First-principles data

dolomite-type SrB₂SnO₆ by MACE-MPA-0 (machine-learned potential) -> formation enthalpy -2.58 eV/atom
Sr₄AlSbO₈ (#12) by DFT (r2SCAN) -> formation enthalpy -2.86 eV/atom